Calculated properties

1. gaseous Y(OAc)3, name: tris(acetato)yttrium: ωB97M-V//ωB97X-D3(BJ) energy change of the cation on relaxation from the neutral geometry -0.86 eV
2. Si(100)-(2×1) with every dimer capped by one OH and one H, the OH groups aligned on one side of the row, C atom (in a molecule with no bond to the surface; bonded to H and 2 C; one of 5 alike) of intact adsorbed aniline, surface concentration Γ = 0.85 nm⁻²: HSE06 ΔSCF on r2SCAN+rVV10 geometries (remark: not checked against measurements; the surface is metastable, as it has a lower form) C 1s core-level shift (CLS) vs. C bonded to H and 2 C in gas-phase aniline, averaged over 5 such atoms -0.71 eV
3. the gas-phase dissociative electron attachment e⁻ + FeH(CO)3 → Fe(CO)3 + H⁻: CCSD(T)//ωB97X-D3(BJ) (remark: not checked against measurements; some of this molecule's thresholds have a large triples correction; spin-contaminated) thermochemical threshold at 0 K 1.99 eV
4. (Ge, Ce) co-doped monoclinic Hf0.5Zr0.5O2 (P21/c) with 3.12% Ge and 3.12% Ce on the cation sites, fully relaxed, single Hf15Zr15GeCeO64 SQS: r2SCAN+rVV10 (remark: not checked against measurements) mean electronic dielectric constant 4.77
5. Cr adatom at a close-packed Rh(100) step: RPBE (remark: the same calculation in r2SCAN+rVV10 missed its lab check on metal adatoms; functionals disagree on its spin) ΔE_ads at the bottom of the step, from the free atom (negative for exothermic adsorption) -3.641 eV
6. AlI3 adsorbed on the mixed aluminum/rhodium-terminated (110) face of RhAl already covered with 3.0 CH2CHCH2 species per square nanometer, cell cross-section 1.01 nm^2: optB88-vdW//rev-vdW-DF2 (remark: the same calculation in rev-vdW-DF2 missed its lab check on clean surfaces) Ead (negative = bound) -2.34 eV
7. reaction CH3OH* → CH2OH* + H* on Mo(110) with 1.1 toluene per nm² preadsorbed, cell cross-section 1.75 nm^2: r2SCAN+rVV10//rev-vdW-DF2 (remark: not checked against measurements) energy of reaction with all species adsorbed separately -0.54 eV
8. adsorbate-free Ta(110), surface Ta atom (bonded to 10 Ta, and to N of the adsorbate; 0.3 Å above the adsorbate-free surface's top heavy atom; one of 2 alike) beside reacted SiH(NMe2)3 (split into C6H18N3Si (on Ta) and H (on Ta)), surface concentration Γ = 0.81 nm⁻²: r2SCAN ΔSCF on r2SCAN+rVV10 geometries (remark: its lab check passed, but had no case like this; other products may be lower) Ta 4f7/2 binding energy (referenced to the Fermi level, calibrated to one measured line) 22.24 eV, Ta 4f7/2 CLS relative to the substrate component 0.68 eV, initial-state contribution to the Ta 4f7/2 core-level shift relative to the substrate peak 0.75 eV, Ta 4f7/2 final-state shift vs. the substrate line -0.07 eV
9. bare Al(111), surface Al atom (bonded to 5 Al, and to C of the adsorbate; 0.4 Å above the adsorbate-free surface's top heavy atom) beside reacted Mo(CO)6 (split into C6MoO5 (on Al) and O (on Al)), coverage 0.91 per nm²: r2SCAN ΔSCF on r2SCAN+rVV10 geometries (remark: its lab check passed, but had no case like this; other products may be lower) Al 2p3/2 binding energy (referenced to the Fermi level, calibrated to one measured line) 72.55 eV, Al 2p3/2 CLS relative to the substrate component -0.10 eV, initial-state contribution to the Al 2p3/2 core-level shift relative to the substrate peak -0.22 eV, Al 2p3/2 final-state shift vs. the substrate line 0.12 eV
10. an O vacancy near the interface of Al2O3 on Ge(001), 6.0 Å into the amorphous Al2O3 from interface 1, the upper (001) face of Ge against Al2O3, at a site bonded to 3 Al: r²SCAN (remark: one site in one model; one charge is only metastable; includes a wider rearrangement of the stack; not converged with the cell's size; a lower structure may be missing; the same calculation in HSE06 missed its lab check) energy of the +2/+1 charge transition level above the valence-band maximum of germanium 3.28 eV, energy of the +2/0 charge transition level above the valence-band maximum of germanium 2.21 eV
11. polar orthorhombic Hf0.5Zr0.5O2 (space group Pca2₁), (101) film, equibiaxial strain +1%, one SQS realization (Hf16Zr16O64), lowest unconstrained path found for polarization switching in 32 f.u.: r²SCAN (remark: not checked against measurements; its saddle is one of uniform reversal) activation barrier for ferroelectric switching 54.3 meV per formula unit
12. (101)-oriented alpha-cristobalite SiO2 with a silanol number of 4.9 OH/nm2 (all single silanols), reaction O-GeCl3* + NH3 → O-GeCl2(NH2)* + HCl (co-reactant's ligand exchange; following O-H* + GeCl4 → O-GeCl3* + HCl; the grafted Ge is bonded to one O of the surface), slab area 1.63 nm² per cell: r2SCAN+rVV10 top of the slab's occupied states referenced to vacuum after the step once any gaseous product has left -7.86 eV, E_LUMO − E_vac of the slab after reaction, with any gaseous byproduct removed -2.26 eV, post-step minus pre-step surface dipole moment per cell (outward positive, any released gas excluded) 0.17 e Å
13. SrO:Ba (rock salt, 2 Ba_Sr in 16 f.u.), one special quasirandom structure, stress-free: GGA-PBEsol (remark: not checked against measurements) ΔE_mix vs. 0.875 SrO + 0.125 BaO, both rock salt 23.1 meV per formula unit
14. adsorbate-free W(110), surface W atom (bonded to 10 W, and to Cl of the adsorbate; level with the adsorbate-free surface's top heavy atom; one of 3 alike) beside the adsorbed product of the step SiCl4 → SiCl3* + Cl*, surface concentration Γ = 0.88 nm⁻²: r2SCAN ΔSCF on r2SCAN+rVV10 geometries (remark: its lab check passed, but had no case like this; the product may have lower forms) W 4f7/2 binding energy (referenced to the Fermi level, calibrated to one measured line) 31.25 eV, W 4f7/2 CLS relative to the substrate component -0.14 eV, initial-state contribution to the W 4f7/2 core-level shift relative to the substrate peak 0.05 eV, W 4f7/2 final-state shift vs. the substrate line -0.19 eV
15. bare Cu2O(111), reaction TiCl4 → TiCl3* + Cl* (dissociative adsorption), slab area 1.24 nm² per cell: r2SCAN+rVV10 (remark: other bonds change too; charges from the smooth valence density) QTAIM charge on the reacting Cu atom at the transition state 0.51 e, QTAIM charge on the reacting O atom at the transition state -1.12 e, QTAIM charge on the reacting Ti atom at the transition state 1.98 e, QTAIM charge on the reacting Cl atom at the transition state -0.58 e
16. H interstitial in amorphous In-Si-O (In:Si = 14:1), charge +1, hydroxyl O bonded to In at 2.23, 2.25 and 2.29 Å, next O at 2.11 Å from H: r²SCAN (remark: a learned potential made the glass; this method's wavenumbers just missed their lab check) O-H stretching vibration wavenumber without anharmonic correction 3568 1/cm, bond length d(O-H) 0.975 Å, Bader charge on H 0.58 e
17. monoclinic ZrO2, Mg_Zr-Nb_Zr associate, charge -2, spin 1/2, about C1 symmetry, nucleus: O with 1 Zr at 1.98 Å, 1 Nb at 1.99 Å and 1 Mg at 2.16 Å, 1.99 Å from the atom with the most spin: DD-PBE0 on HSE06 geometries (remark: the sign means little, as η is near 1) CQ(¹⁷O) -1.62 MHz
18. amorphous Si3N4 with 4.3 NH2 and 4.3 NH per nm², etch step (*N)2(*NH)Si(NH2) + HCl(g) → (*N)(*NH)SiCl(NH2) + *NH (HCl breaking the Si-N back bond (to *N)), at the Si that starts bonded to N at 1.71, N at 1.71, N at 1.81 and N at 1.85 Å, whose 1.85 Å bond breaks, 1.16 nm² cell: rev-vdW-DF2//r2SCAN+rVV10 (remark: not checked against measurements; its edge-sharing tetrahedra may be unusually reactive; one patch of a glass that a learned potential made; one site of one small amorphous model; the surface is metastable, as it has a lower form) product energy relative to the separated reactants -1.54 eV
19. Mo3Si (Pm-3n, #223), bromine interstitial migration: PBEsol + harmonic transition-state theory on rescaled r2SCAN geometries and vibrations (remark: not checked against measurements; the small cell strains the interstitial, raising its energy; the small cell strains the saddle, raising its energy; most of the impurity would be trapped at vacancies, so a measured diffusivity would be lower) log10 diffusivity (m²/s, T = 100 °C) -8.3, log10 diffusivity (m²/s, T = 400 °C) -7.7, log10 diffusivity (m²/s, T = 800 °C) -7.4, diffusion activation energy Q (from the slope of the Arrhenius plot at 400 °C) 0.09 eV, log10 of the diffusion pre-exponential factor D0 (m²/s) at 400 °C -7.0
20. c-In2O3, Ti_In-Va_O associate, In site, CN = 6 (O), d_avg = 2.19 Å, M = 1 μB (q = +2), 0 μB (q = +1), metastable at q = +1: HSE (remark: a lower state was found; one charge is never the lowest (negative U); the pair isn't bound at some charges; the host also self-traps holes; such values missed their lab check) emission FWHM at 0 K for hole capture in charge state +1 0.38 eV
21. Cu (Fm-3m, #225), ordered Os-for-Cu substitution (1 per 16 Cu sites), neutral Im-3m Cu15Os cell: GGA-PBEsol average lattice parameter a referred to the host unit cell 3.586 Å
22. a-In–Ga–Zn–O with cation ratio In:Ga:Zn = 2:3:1, O atom (bonded to 1 In and 2 Ga; 2.94 Å from the defect) at interstitial H (charge -1; as a hydroxyl; nearest metals Zn at 2.4 Å, Ga at 2.6 Å, In at 2.7 Å, In at 2.8 Å and Ga at 3.0 Å): HSE06 on r2SCAN geometries (remark: such values missed their lab check; a learned potential made the glass; it may ionize in a larger cell; metals trap two of the electrons, and in HSE06 such forms are almost never as stable as charge +1) oxygen-17 quadrupolar coupling C_Q 6.57 MHz
23. As dangling bond backed by one each of As, Ga and In, with an O atom added, near the interface of Al2O3 on As-terminated In0.5Ga0.5As(001), 0.9 Å deep in In0.5Ga0.5As, interface 1, top As-terminated In0.5Ga0.5As(001)/Al2O3 interface: HSE (remark: one site in one model; the passivant also bonds to other atoms) total spin magnetisation in charge state +1 0.00 μ_B, shortest bond length of the O atom, to As, charge state +1 1.704 Å, IAO partial charge on O (charge state +1) -0.76 e
24. H interstitial in amorphous In-Al-O (In:Al = 2:1), average over sites: HSE (remark: a learned potential made the glass; probably too shallow; leaves out levels buried in the valence band, so may be too shallow) occupied KS level of H measured from the conduction-band minimum, q = -1 -2.10 eV